Computed values

WC run on SnPb₂CaTe₄ (P2/m) finished: calculated smallest direct gap = 0.463 eV
DFT-r2SCAN run on Mg₆SO₃Se₂ (P1), (100) biaxial strain, ε = +3% finished: energy relative to the unstrained cell = 13.84 meV/atom, mean in-plane stress, positive in tension = 4.123 GPa
PET-OMat-S (machine-learned potential) run on Ru5Ni (P4/mmm), on the lattice of Fe5Ni (remark: without LO-TO splitting) finished: highest zone-center phonon = 312 cm-1
DD-RSH-CAM run on HfCd₂O₄ (C2/m), (001) biaxial strain, ε = +1.5% finished: calculated band gap = 4.26 eV